Calculations on a (112)-oriented monoclinic As$_{2}$PbTe$_{4}$ surface [C2/m] with r2SCAN+rVV10 yield a surface energy of 0.29 J/m2.